First-principles data

Calculations on YbBaPBr (R3m) with PET-OMat-S (machine-learned potential) (remark: doubtful: it relaxed to a cell whose proportions differ from the given one's by over 8%) yield a lowest optical phonon at the zone centre (negative if imaginary) of 72.49 cm⁻¹.
Calculations on TiRbPBr2 (P-6m2) with PET-OMat-S (machine-learned potential) yield a lowest optical phonon at the zone centre (negative if imaginary) of 65.77 cm⁻¹.